PbNb6S8 (space group P-3) / r2SCAN+rVV10 / density 6.26 g/cc / energy relative to competing phases -8 meV per atom / atomization energy per atom 5.79 eV/atom / electronic DOS g(E_F) 0.15 per eV per atom
LiSnP (space group R-3m) / r2SCAN+rVV10 / density 4.25 g/cc / atomization energy per atom 3.28 eV/atom / electronic DOS g(E_F) 0.06 per eV per atom
Y3Au2 (space group P4/mbm) / r2SCAN meta-GGA / density 8.69 g/cc / atomization energy per atom 4.60 eV/atom
Pb2ZrS4 (space group I4/mmm) / r2SCAN+rVV10 / density 5.86 g/cc / energy relative to competing phases 200 meV per atom / atomization energy per atom 4.47 eV/atom
Mg3ZrHg5 (space group P4/mmm) / r2SCAN+rVV10 / density 10.50 g/cc / energy relative to competing phases 28 meV per atom / atomization energy per atom 1.89 eV/atom / electronic DOS g(E_F) 0.44 per eV per atom
In4GeO4 (space group I-4) / r2SCAN meta-GGA / density 5.61 g/cc / energy relative to competing phases 260 meV per atom / atomization energy per atom 3.87 eV/atom
Ru2AlSb (space group Fm-3m) / r2SCAN meta-GGA / density 9.80 g/cc / energy relative to competing phases 100 meV per atom / atomization energy per atom 5.05 eV/atom / electronic DOS g(E_F) 0.09 per eV per atom
TaW4 (space group I4/m) / r2SCAN meta-GGA / density 18.73 g/cc / energy relative to competing phases 3 meV per atom / atomization energy per atom 8.05 eV/atom / electronic DOS g(E_F) 0.35 per eV per atom
CsIO3 (space group Pm-3m) / r2SCAN+rVV10 / density 6.57 g/cc / energy relative to competing phases 373 meV per atom / atomization energy per atom 2.87 eV/atom / electronic DOS g(E_F) 0.05 per eV per atom; vs experiment: CsIO3 (phase not stated): density = 4.85 g/cm³ (298 K)
LuAlWO6 (space group P312) / r2SCAN+rVV10 / density 7.86 g/cc / atomization energy per atom 6.86 eV/atom
SrCdSi2O6 (space group C2/c) / r2SCAN meta-GGA / density 4.60 g/cc / energy relative to competing phases 15 meV per atom / atomization energy per atom 5.73 eV/atom
MgAl2Te4 (space group R-3m) / optB86b-vdW / density 4.51 g/cc / energy relative to competing phases 28 meV per atom
HgZn4Te5 (space group I-4) / r2SCAN+rVV10 / density 6.24 g/cc / energy relative to competing phases 3 meV per atom / atomization energy per atom 2.46 eV/atom
Hf2Ag (space group I4/mmm) / r2SCAN meta-GGA / density 12.58 g/cc / energy relative to competing phases -32 meV per atom / atomization energy per atom 5.30 eV/atom / electronic DOS g(E_F) 0.37 per eV per atom
Na2AlBS4 (space group C2/c) / r2SCAN+rVV10 / density 2.33 g/cc / energy relative to competing phases 28 meV per atom / atomization energy per atom 4.21 eV/atom
La2SnPo (space group R-3m), no spin / r2SCAN meta-GGA / density 6.82 g/cc / atomization energy per atom 4.61 eV/atom / electronic DOS g(E_F) 0.107 per eV per atom
SrPbSeS (space group R3m) / r2SCAN+rVV10 / density 5.94 g/cc / energy relative to competing phases 45 meV per atom / atomization energy per atom 4.24 eV/atom
CuTe2I (space group P2_1/c) / r2SCAN+rVV10 / density 5.90 g/cc / energy relative to competing phases -24 meV per atom / atomization energy per atom 2.79 eV/atom
La2GeF2 (space group P-3m1) / r2SCAN+rVV10 / density 5.82 g/cc / atomization energy per atom 5.66 eV/atom
orthorhombic AgNO3 / r2SCAN+rVV10 / density 4.69 g/cc / energy relative to competing phases 10 meV per atom / atomization energy per atom 3.63 eV/atom; vs experiment: density = 4.352 g/cm³ (given as specific gravity)
D022-TiGa3 (space group I4/mmm) / r2SCAN meta-GGA / density 6.91 g/cc / energy relative to competing phases -35 meV per atom / atomization energy per atom 3.70 eV/atom / electronic DOS g(E_F) 0.33 per eV per atom
Y2FeN3 (space group Immm) / r2SCAN meta-GGA / density 6.04 g/cc / energy relative to competing phases -37 meV per atom / atomization energy per atom 5.94 eV/atom
ThCuSi (space group P6_3/mmc) / r2SCAN meta-GGA / density 8.85 g/cc / energy relative to competing phases -58 meV per atom / atomization energy per atom 5.52 eV/atom / electronic DOS g(E_F) 0.80 per eV per atom
YPt2Sn (space group P6_3/mmc) / r2SCAN meta-GGA / density 12.30 g/cc / electronic DOS g(E_F) 0.442 per eV per atom
K2PdBr4 (space group P4/mmm) / r2SCAN meta-GGA / density 3.51 g/cc / energy relative to competing phases -27 meV per atom / atomization energy per atom 2.94 eV/atom; vs experiment: density = 3.559 g/cm³
Zn2VO3(IO4) (space group Pc) / r2SCAN meta-GGA / density 4.90 g/cc / energy relative to competing phases -7 meV per atom / atomization energy per atom 4.15 eV/atom
Cs2K7O3I3 (space group P4/mmm) / r2SCAN meta-GGA / density 3.30 g/cc / energy relative to competing phases 35 meV per atom / atomization energy per atom 2.70 eV/atom
Ti2In5 (space group Cmmm) / r2SCAN meta-GGA / density 7.31 g/cc / energy relative to competing phases 98 meV per atom / atomization energy per atom 3.21 eV/atom / electronic DOS g(E_F) 0.56 per eV per atom
SrAu2GeS4 (space group I222) / DFT (PBE) / density 5.53 g/cc / energy relative to competing phases 21 meV per atom / atomization energy per atom 3.66 eV/atom
Na2Li2SeS (space group P-6m2) / r2SCAN+rVV10 / density 2.56 g/cc / atomization energy per atom 3.21 eV/atom
AlSi3C3N (space group C222_1) / r2SCAN+D4 / density 3.25 g/cc / energy relative to competing phases 79 meV per atom
ZnCl2 (space group I4/mcm) / rev-vdW-DF2 / density 2.74 g/cc / energy relative to competing phases 50 meV per atom; vs experiment: ZnCl2 (tetragonal): density = 2.91 g/cm³ (298 K)